Q: What does r2SCAN give for Pb3SnSe4 (Cmmm)?
A: The theoretical band gap is 0.15 eV.